1. ZrCp(NMe2)3 adsorbed on fluorinated monoclinic HfO2(001), with 7.6 bridging F per nm², molecular adsorption, coverage 0.95 nm⁻²: r2SCAN+rVV10 (remark: one of several forms of this termination; the surface is metastable, as it has a lower form) shortest bond length between an Zr atom of the adsorbate and an F atom of the surface 2.42 Å, shortest bond length between an N atom of the adsorbate and an Hf atom of the surface 2.23 Å, shortest bond length between an Zr atom of the adsorbate and an O atom of the surface 2.28 Å, largest Zr-N bond length change, adsorbed minus free molecule 0.368 Å, largest Zr-C bond length change, adsorbed minus free molecule 0.061 Å, largest C-N bond length change, adsorbed minus free molecule 0.046 Å